Computed values

Formula  Symmetry  Theory  Volume [Å³ per atom]
monoclinic LaSeS  P21/c, #14  r²SCAN  24.6